| Compound | Method | Remark | Result |
|---|---|---|---|
| nickel germanide (101) on a lead chloride (001) substrate | r2SCAN+rVV10 | this method failed a lab check: work of separation | work of separation 0.69 J/m² |
| zinc(0001)/Sn-ended 211 MAX-structured zirconium tin carbide (0001) interface | r2SCAN+rVV10 | - | work of separation 1.30 J/m²; work of adhesion (at most twice the metal's surface energy) 1.15 J/m²; contact angle 0 degrees; spacing 2.90 Å |
| Pt3Sn(111) on Zr-ended SrZrO3(010) (orthorhombic perovskite structure) | r2SCAN+rVV10 | this method failed a lab check: a work of adhesion's change between two substrates | work of separation 1.18 J/m²; work of adhesion (at most twice the metal's surface energy) 1.18 J/m²; contact angle 108 degrees |
| magnesium selenide (100) on a scandium oxide (110) substrate | r2SCAN+rVV10 | - | work of separation 0.87 J/m²; shortest distance across 2.00 Å; interface dipole 1.39 eV |
| RbNdS2(10-14) on an arsenic triselenide (010) substrate | r2SCAN+rVV10 | - | work of separation 0.39 J/m²; shortest distance across 3.13 Å; interface dipole -0.70 eV |
| gallium arsenide (100) on a monoclinic alumina(100) substrate | r2SCAN+rVV10 | - | work of separation 0.51 J/m²; shortest distance across 2.12 Å; interface dipole 0.99 eV |
| hafnium disilicide (010) on a barium orthostannate (001) substrate | r2SCAN+rVV10 | this method failed a lab check: work of separation | work of separation 1.18 J/m² |
| copper(111)/Mo-ended tungsten carbide-structured molybdenum monocarbide (0001) interface | r2SCAN+rVV10 | - | work of separation 3.91 J/m²; work of adhesion (at most twice the metal's surface energy) 3.71 J/m²; contact angle 0 degrees; spacing 2.24 Å |
| tungsten(110)/molybdenum disilicide-structured molybdenum disilicide (101) interface | r2SCAN+rVV10 | - | work of separation 4.60 J/m²; work of adhesion (at most twice the metal's surface energy) 4.60 J/m²; contact angle 80 degrees; spacing 1.88 Å |
| tungsten diselenide (0001) on a Li2PdO2(011) substrate | r2SCAN+rVV10 | - | work of separation 0.43 J/m²; shortest distance across 2.64 Å; interface dipole 0.43 eV |
| Sb2Te(0001) on a hexagonal cadmium sulfide (11-20) substrate | r2SCAN+rVV10 | this method failed a lab check: work of separation | work of separation 0.27 J/m² |
| vanadium pentoxide (001) on a Li2CeP2(0001) substrate | r2SCAN+rVV10 | - | work of separation 1.16 J/m²; shortest distance across 1.62 Å; interface dipole 3.93 eV |
| potassium triselenide (010) on a tin monoxide (001) substrate | r2SCAN+rVV10 | - | work of separation 0.26 J/m²; shortest distance across 3.73 Å; interface dipole -0.81 eV |
| HgCdO2(100) on a hexagonal gallium nitride (10-10) substrate | r2SCAN+rVV10 | - | work of separation 0.98 J/m²; shortest distance across 1.47 Å; interface dipole 0.54 eV |
| MgAg(100) on a copper germanium telluride (010) substrate | r2SCAN+rVV10 | - | work of separation 1.10 J/m²; shortest distance across 2.66 Å; contact potential -1.20 eV |
| AlGa3N4(010) [wurtzite (11-20)] on a lanthanum indate (110) substrate | r2SCAN+rVV10 | - | work of separation 2.15 J/m²; shortest distance across 1.79 Å; interface dipole 1.06 eV |